First-principles data

Crystal & Space group & Method & Mean electron mass [m_e] \\
\hline
Cs6 F2 S1 Te1 & Fm-3m, #225 & r²SCAN+D4 & 0.29 \\
Hf1 S8 Sn2 Zr1 & Pm, #6 & r²SCAN+D3(BJ) & 0.77 \\